Computed values

According to PBEsol, Ga4AlAs5 in Cm has a lattice constant a of 6.941 Å, a lattice constant b of 4.007 Å and a lattice constant c of 16.51 Å.